Calculated properties

Calculations on InGaZnO4 in R3m (+1.5% uniaxial strain along [1-100]) with DD-r²SCANH+SOC yield a calculated band gap E_g of 3.97 eV. In experiments on unstrained InGaZnO4 (R-3m), the band gap is 3.5 eV (single crystal). With HSE06, we obtain for Mg3Rh3In in R-3m a calculated band gap E_g of 0.00 eV. With HSE06, we obtain for RuSi2 in Fm-3m a calculated band gap E_g of 0.00 eV. Calculations on Cu3YAl2O6 in C2/m with PBEsol+U yield a calculated band gap E_g of 2.08 eV.